the gas-phase dissociation LaH(tBu)2 → LaH(tBu) + tBu was studied in PBE0-D3(BJ)//ωB97X-D3(BJ) (remark: not checked against measurements), where its bond dissociation energy (BDE) at 0 K equals 2.31 eV.
the gas-phase dissociation Ge(OEt)2 → Ge(OEt) + OEt was studied in CCSD(T)//ωB97X-D3(BJ) (remark: not checked against measurements; a structure keeps a stray imaginary mode), where its bond dissociation energy (BDE) at 0 K equals 4.04 eV.
Within ωB97M-V//ωB97X-D3(BJ), the gas-phase dissociation Co(NH2)(iPr-amd) → Co(iPr-amd) + NH2 (iPr-amd: N,N'-diisopropylacetamidinato) (remark: not checked against measurements) is found to have a bond dissociation energy (BDE) at 0 K of 3.65 eV.
the gas-phase dissociation Hf(iPr)Cl3 → HfCl3 + iPr was studied in CCSD(T)//ωB97X-D3(BJ) (remark: not checked against measurements), where its bond dissociation energy (BDE) at 0 K equals 3.05 eV.
the gas-phase dissociation Co(CO)(NO)(PMe3) → Co(CO)(PMe3) + NO was studied in ωB97M-V//ωB97X-D3(BJ) (remark: not checked against measurements; spin-contaminated), where its bond dissociation energy (BDE) at 0 K equals 1.74 eV.
the gas-phase dissociation LaCp2(SH) → LaCp(SH) + Cp was studied in ωB97M-V//ωB97X-D3(BJ) (remark: not checked against measurements), where its bond dissociation energy (BDE) at 0 K equals 4.57 eV.
the gas-phase dissociation Hf(NiPr2)(OMe)3 → Hf(OMe)3 + NiPr2 was studied in B2GP-PLYP-D3(BJ)//ωB97X-D3(BJ) (remark: not checked against measurements), where its bond dissociation energy (BDE) at 0 K equals 4.08 eV.
the gas-phase dissociation SiF3(hmds) → SiF2(hmds) + F (hmds: bis(trimethylsilyl)amido) was studied in ωB97M-V//ωB97X-D3(BJ) (remark: not checked against measurements), where its bond dissociation energy (BDE) at 0 K equals 7.09 eV.